{"formula": "Au5Cs4K", "sg": "P4/mmm", "xc": "WC", "longitudinal sound velocity v_l (polycrystalline) [km/s]": 1.982, "transverse acoustic velocity v_T in polycrystalline form [km/s]": 1.129, "elastic-constant Debye temperature T_D [K]": 115.7}
{"formula": "AtCaF", "sg": "P4/nmm", "case": "nanosheet, 2 layers", "xc": "rVV10", "E_vac − E_CBM [eV]": 2.9}
{"formula": "TaSn3S7Se", "sg": "P3m1", "case": "neutral Se-on-Sn antisite (site 3 of 3), 36-atom cell", "xc": "optB86b-vdW", "electronic density of states near the Fermi level (within about 0.4 eV) [states/eV per atom]": 0.226}
{"formula": "Fe2PtTa", "sg": "I-4m2", "xc": "HSEsol", "net magnetic moment μ [Bohr magnetons per atom]": 1.1}
{"formula": "Ba3Sr", "sg": "P-6m2", "xc": "PET-OMAD-S (machine-learned potential)", "volume [Å³ per atom]": 57}
{"formula": "(0 0 1) NaCl-type strontium sulfide surface", "case": "9.0 Å film", "xc": "r2SCAN meta-GGA", "E_vac − E_CBM [eV]": 1.7}
{"formula": "HfZr2Rh2NiAl3", "sg": "Amm2", "xc": "vdW-DF3-opt1", "computed E_g [eV]": 0.0}
{"formula": "Al5In3N8", "sg": "Cm", "case": "Sc(In) (site 3 of 3), 1 in 9", "xc": "AM05", "computed width of the largest electronic gap close to E_F [eV]": 1.952, "computed gap between the highest occupied and lowest unoccupied levels [eV]": 1.952}
{"formula": "Sc5Ga2N7", "sg": "C2/m", "case": "(100) surface, 9.8 Å film", "xc": "HSE06 hybrid DFT", "computed E_g [eV]": 2.1}
{"formula": "Ga2Hf", "sg": "Cmmm", "xc": "DFT (PBEsol)", "electronic density of states near the Fermi level (within about 0.4 eV) [states/eV per atom]": 0.340}
{"formula": "C4Ta3Ti5", "sg": "R3m", "case": "Va(Ti)^× (site 3 of 3), 24-atom cell", "xc": "r2SCAN meta-GGA", "avg. 1NN radial relaxation around the defect (+ outward, − inward) [Å]": 0.053, "max. displacement of host atoms [Å]": 0.086}
{"formula": "Hf3S2Se10Zr3", "sg": "Cm", "xc": "PET-OMAD-S+D3(BJ) (machine-learned potential)", "bulk modulus B_0 [GPa]": 44}
{"formula": "(1 0 0) O4VW surface", "sg": "Pmn21", "case": "5.6 Å film", "xc": "r2SCAN+rVV10", "E_vac − E_VBM [eV]": 4.4}
{"formula": "(0 1 0) I5Na4Tl surface", "sg": "Immm", "case": "6.6 Å film", "xc": "HSE06 hybrid DFT", "γ_surf [J/m²]": 0.1}
{"formula": "Ni3Si8Ti", "sg": "R-3m", "case": "Ge(Si) (site 1 of 4), 4.17% Ge", "xc": "HSE06 hybrid DFT", "electronic density of states near the Fermi level (within about 0.4 eV) [states/eV per atom]": 0.309}
{"formula": "MoSe4Ta", "sg": "Pmma", "case": "nanosheet, 3 layers", "xc": "vdW-DF2", "workfunction [eV]": 5.9}
{"formula": "ZrMnZn2Cu2", "sg": "Imm2", "xc": "DFT-LDA", "E_form [eV per atom]": -0.1}
{"formula": "V4Mo5", "sg": "I4/mmm", "case": "(110) surface, 6.5 Å film", "xc": "r2SCAN+SOC", "workfunction [eV]": 4.7}
{"formula": "Cd6HgTe7", "sg": "R3m", "case": "Va(Cd)^× (site 5 of 6), 42-atom cell, from the pure elements", "xc": "MACE-MPA-0+D3(BJ) (machine-learned potential)", "ΔE_f [eV]": 1.6}
{"formula": "MoPt4", "sg": "I4/mmm", "case": "Ag substituting for Pt (next to 12 Pt), 5% Ag", "xc": "optPBE-vdW", "electronic density of states near the Fermi level (within about 0.4 eV) [states/eV per atom]": 0.943}
{"formula": "AgF6GeTl", "sg": "F-43m", "case": "Ge(Ag)^×, 36-atom cell", "xc": "r2SCAN meta-GGA", "total spin magnetic moment of the cell [μ_B]": 0.999, "maximum site-projected spin moment [μ_B]": 0.224}
{"formula": "Ni4RhSc", "sg": "F-43m", "case": "Pt(Ni), 1 in 16", "xc": "DFT (PBEsol)", "electronic density of states near the Fermi level (within about 0.4 eV) [states/eV per atom]": 1.541, "spin polarization near E_F [%]": -18.80, "total spin magnetic moment of the cell [μ_B]": 5.285, "maximum site-projected spin moment [μ_B]": 0.312}
{"formula": "Ge3Si5", "sg": "P-4m2", "case": "Va(Ge)^× (site 2 of 2), 32-atom cell, Ge-rich", "xc": "r2SCAN meta-GGA", "ΔE_f [eV]": 3.8}
{"formula": "C3Ti2V2", "sg": "C2/m", "xc": "DFT-LDA", "electronic density of states near the Fermi level (within about 0.4 eV) [states/eV per atom]": 0.447}